Calculated properties

tetragonal Al2Cu (space group I4/mcm), Mo randomly substituted for Al, concentration 18% on the aluminum sublattice, 11.9 per 100 sites overall
functional: DFT-PBEsol
remark: a cell changed shape, which a film might not allow
typical Mo–Mo NN distance: 2.70 Å
typical nearest-neighbor distance from Mo to Cu: 2.64 Å
typical nearest-neighbor distance from Mo to Al: 2.63 Å
typical Cu–Cu NN distance: 2.37 Å
typical nearest-neighbor distance from Cu to Al: 2.46 Å
typical Al–Al NN distance: 2.73 Å